DFT results

compound & system & functional & remark & result \\
\hline
the reaction ZnF2* → ZnF* + F* on Rh(111) & - & RPBE//rev-vdW-DF2 & this method puts whole depositions too far uphill & reaction energy relative to isolated adsorbed species, without coadsorbate interactions 0.02 eV \\
bare W(110) & reaction Mo(NMe2)4 → C8H23MoN4* + H* (by C-H scission; Mo(NMe2)4 = tetrakis(dimethylamido)molybdenum), 1.13 nm² cell & optB88-vdW//r2SCAN+rVV10 & not checked against measurements; other bonds change too & energy of the adsorbed products relative to the separated reactants -5.16 eV \\
Si(110), with one H on each top Si atom & reaction Si-H* + SiCl4 → Si-SiCl3* + HCl, 1.25 nm² cell & r2SCAN+rVV10 & not checked against measurements & energy of the adsorbed products relative to the separated reactants 0.56 eV; ΔEr for non-interacting reactants going to non-interacting products 0.77 eV; reaction energy for desorption of the gaseous product 0.22 eV \\
formation of CH3* and CH2* from C2H5* on (021)-oriented C49-TiSi2 with silicon termination (axis convention a < c < b) & - & optB88-vdW//rev-vdW-DF2 & not checked against measurements & reaction energy relative to isolated adsorbed species, without coadsorbate interactions -0.05 eV \\
surface reaction CHNH2* → CNH2* + H* on the Si-terminated IrSi(011) surface (axes b < a < c) & - & r2SCAN+rVV10//rev-vdW-DF2 & not checked against measurements & reaction energy relative to isolated adsorbed species, without coadsorbate interactions 0.26 eV \\
splitting of an adsorbed H2 molecule into 2 H adatoms on Ir(211) & - & rev-vdW-DF2 & not checked against measurements & reaction energy relative to isolated adsorbed species, without coadsorbate interactions -1.48 eV \\
loss of one H atom from adsorbed CH3CHC(C)O to the Ru(10-15) surface, leaving CH2CHC(C)O* and H* & - & optB88-vdW//rev-vdW-DF2 & not checked against measurements & reaction energy relative to isolated adsorbed species, without coadsorbate interactions -0.21 eV \\
the reaction CH2C* → CHC* + H* on Si-terminated ZrSi2(021) (axes c < a < b) & - & RPBE//rev-vdW-DF2 & not checked against measurements & reaction energy relative to isolated adsorbed species, without coadsorbate interactions 0.07 eV \\
Al2O3 in the amorphous state & reaction Al-O + H2O → Al-OH + H-O of one molecule with one Al-O bond, representative scissile bond of 1.95 Å, attacked Al center 5-fold coordinated by O, departing O 3-fold by Al, angled 98° and 121° from that bond & PBE0-D3(BJ) on r2SCAN+rVV10 geometries & the same calculation in r2SCAN+rVV10 missed its lab check on reaction energies; a learned potential made the glass; other bonds change too; the search is unsure in glasses with a metal; includes a lasting rearrangement of the glass & E(product) − E(empty glass) − E(free molecule) 0.87 eV \\
the reaction Ni(CH2CHCH2)(Cp)* → Ni(CH2CHCH)(Cp)* + H* on Al/Ni-terminated NiAl(110) & - & rev-vdW-DF2 & this method puts whole depositions too far uphill & reaction energy relative to isolated adsorbed species, without coadsorbate interactions -0.91 eV \\
clean Mo(110) & reaction C7H5O* + H2 → benzaldehyde + H* at a full inhibitor layer of benzaldehyde (bound by benzaldehyde → C7H5O* + ½ H2; 2.0 per nm²), cell footprint 1.54 nm² & rev-vdW-DF2//r2SCAN+rVV10 & r2SCAN+rVV10 missed its lab check on layers' densities and losses & energy of the adsorbed products relative to the separated reactants -0.95 eV; ΔEr for non-interacting reactants going to non-interacting products 2.67 eV; reaction energy for desorption of the gaseous product 3.62 eV \\
Ta(NH2)Br2* → Ta(NH2)Br* + Br* on the N-terminated ε-TaN(10-11) surface & - & RPBE//rev-vdW-DF2 & this method puts whole depositions too far uphill & reaction energy relative to isolated adsorbed species, without coadsorbate interactions -0.68 eV \\
Ge(100)-(2×1), with one H on each dimer atom & reaction SiH3Me → SiH2Me* + H* (SiH3Me = methylsilane), 1.28 nm² cell & r2SCAN+rVV10 & not checked against measurements & energy of the adsorbed products relative to the separated reactants -0.20 eV \\
the reaction SiF3CH3* → SiF2CH3* + F* on Si-terminated CoSi2(111) & - & rev-vdW-DF2 & not checked against measurements & reaction energy relative to isolated adsorbed species, without coadsorbate interactions -0.15 eV \\
2×2-reconstructed AlN(0001) surface with N adatoms and H coverage & reaction Mg(C5H5)2(g) + H* → MgC5H5* + C5H6(g) (exchange with a surface group; the molecule's C atom bonds to the surface group's H atom, and the rest of the molecule stays on the surface) at a surface N adatom, cell cross-section 1.00 nm² parallel to the surface & HSE06-D3(BJ)//r2SCAN+rVV10 & not checked against measurements & energy change on going from the separated reactants to the separated products 0.46 eV; energy change from separated reactants to products still adsorbed on the surface -0.33 eV; energy cost of desorbing the gaseous product from the surface 0.79 eV \\
the reaction PO* → O* + P* on Al/Co-terminated CoAl(110) & - & optB88-vdW//rev-vdW-DF2 & not checked against measurements & reaction energy relative to isolated adsorbed species, without coadsorbate interactions -0.62 eV \\